Calculated properties

## BaCuHoS$_3$ in Cmcm, No. 63
DFT-HSE06 results
mean atomic volume: 23.0 Å³ per atom

## AsCaLi in P$\bar{6}$2m, No. 189
DFT-HSE06 results
calculated band-gap energy: 1.97 eV

## UN$_2$ (uranium dinitride) in P4$_2$/mnm, No. 136
DFT-r2SCAN results
ρ$_{calc}$: 10.41 g/cc
cohesive energy (E$_{coh}$): 6.40 eV per atom
measured: UN2 (Fm-3m): density 11.799 g/cm³ (X-ray density)

## Lu$_6$Te$_{15}$Y$_4$ in C2/m, No. 12, temperature: 300, carriers: electrons, doping: 19
DFT-r2SCAN results
electron drift mobility along the second-best axis at room temperature from AMSET: 35 cm2/V·s
Fröhlich scattering fraction for electrons in the impurity-free crystal at room temperature: 96 %
Fröhlich scattering rate for electrons in the pristine material at room temperature: 90.8 per ps
AMSET-calculated mobility at room temperature for an electron concentration of 10¹⁹ cm⁻³: 53 cm2/V·s
electrical conductivity σ calculated with AMSET for 10¹⁹ cm⁻³ electron doping at room temperature: 85 S/cm
AMSET power factor at room temperature and optimal electron doping along the most favourable axis: 26.8 μW/(cm K²)

## Sc6Hf2N7 in P3m1
DFT-r2SCAN results
ρ$_{calc}$: 6.55 g/cc
energy above the lowest-energy combination of other phases: 44 meV/atom
cohesive energy (E$_{coh}$): 6.70 eV per atom
DOS at E$_F$: 0.21 per eV per atom

## Sr6Mn2Fe2O13 in P4/mmm
r²SCAN+U results
bulk modulus K: 135 GPa

## Nb3SeS3 in P63/m
r²SCAN+rVV10 results
ρ$_{calc}$: 5.31 g/cc
cohesive energy (E$_{coh}$): 5.81 eV per atom
DOS at E$_F$: 0.429 per eV per atom

## ZrTe2O8 in C2/m
DFT-r2SCAN results
bulk modulus K: 120 GPa

## Co$_4$FeGa$_5$ in P4/mmm, No. 123
DFT-r2SCAN results
rigidity modulus: 86 GPa
elastic modulus: 220 GPa

## Ca$_2$O$_8$V$_3$ in C2/m, No. 12
DFT-HSE06 results
remark: the magnetic order is undecided
max. atomic moment: 0.79 Bohr magnetons
magnetisation μ$_{0M}$: 0.22 T
FM stabilisation energy against the most favourable competing order: 0.0 meV per magnetic atom

## AgKLa$_2$Te$_4$ in P2/m, No. 10
r²SCAN+rVV10 results
net spin moment: 0.00 μ_B/atom

## Br$_3$CsHg in Pm$\bar{3}$m, No. 221
r²SCAN+rVV10 results
ρ$_{calc}$: 5.57 g/cc
energy above the lowest-energy combination of other phases: 15 meV/atom
cohesive energy (E$_{coh}$): 2.36 eV per atom
DOS at E$_F$: 0.14 per eV per atom

## MgP$_2$Sn in Pna2$_1$, No. 33
DFT-HSE06 results
mean atomic volume: 25.0 Å³ per atom

## LiUO$_2$(AsO$_4$)·4H$_2$O in P4/n, No. 85
r²SCAN+D4 results
formation energy from the elements: -1.67 eV per atom

## (10$\bar{1}$0) α-Al$_4$C$_4$Si surface
DFT-r2SCAN results
specific surface energy: 1.83 J m-2

## C$_3$Nb$_2$Zr in Immm, No. 71
DFT-r2SCAN results
net spin moment: 0.00 μ_B/atom

## (101) AcNi$_2$Sb$_2$ surface in P4/nmm, No. 129, NSP calculation
DFT-r2SCAN results
specific surface energy: 1.05 J m-2

## GeHfTe in P4/nmm, No. 129
DFT-PBEsol results
rigidity modulus: 69 GPa
elastic modulus: 171 GPa

## PdCdSb in F-43m, (110) surface
DFT-r2SCAN results
specific surface energy: 0.79 J m-2

## (210) Ir$_4$Ni$_8$O$_{32}$PdPt$_3$ surface in P2, No. 3
RPBE results
E$_{ads}$ of OH (RPBE): 0.59 eV

## LiNbO$_5$Si in P2$_1$/c, No. 14
DFT-HSE06 results
calculated lowest direct bandgap: 5.03 eV

## delafossite copper aluminum oxide in R$\bar{3}$m, No. 166, $\mathrm{V_{O}}^{×}$ center
r²SCANh results
vacancy-induced change in total magnetic moment: 0.00 Bohr magnetons

## N$_2$NaScSn in P6$_3$mc, No. 186
DFT-HSE06 results
calculated band-gap energy: 1.75 eV

## NaNiPtSi$_3$ in P$\bar{3}$m1, No. 164
r²SCAN+rVV10 results
formation energy from the elements: -0.35 eV per atom